TaMo2N3 (#31), no spin; r2SCAN meta-GGA; G 243 GPa; modulus of elasticity in tension 591 GPa
(NO2)2Zr4(NO3)(PO4)2(OH)F10 (#1); r2SCAN meta-GGA; volume 17 Å³/atom
MgSiO3 (#70); r2SCAN meta-GGA; enthalpy of formation -2.9 eV/atom; vs experiment: MgSiO3 (enstatite, Pbca): formation enthalpy -1550 kJ/mol (298 K)
Sc2Cr3Ge4 (Pnma), double counting: fixed, bands: pbesol, kelvin: 600; PBEsol+DMFT at 600 K with a fixed double counting; smaller of the magnetic-ion shares of the valence and conduction band edge states in DMFT, taken as 0 when no gap exists or a wide band sets it 0.00 %
WCuSi2 (#139); r2SCAN meta-GGA; volume 13 Å³/atom
BiV3O6 (#33); r2SCAN+U+rVV10; enthalpy of formation -2.1 eV/atom
In2Te5(I) (Cc); AMSET (on r2SCAN's bands); electron drift mobility in the PV cell 61.7 cm2/V·s; hole mobility (μh) of the cell's absorber 25.0 cm2/V·s
ZrCoPd2 (#7); r2SCAN meta-GGA; density ρ 9.97 g cm⁻³; energy relative to the most stable decomposition products 82 meV per atom; atomization energy per atom 5.21 eV/atom; N(EF) 0.27 per eV per atom